Computed values

Within r2SCAN+rVV10, a Cl atom (bonded to 3 Cu of the surface; one of 3 alike) of reacted AsCl3 (split into As (on Cu) and 3 × Cl (on Cu)) on bare Cu(111) (coverage 1.14 per nm²) (remark: other products may be lower) is found to have a minimum adsorbate–substrate bond length d(Cl–Cu) of 2.35 Å, a distance from Cl to the farthest surface Cu atom bonded to it of 2.36 Å and a perpendicular height above the outermost heavy atom of the adsorbate-free substrate of 1.9 Å.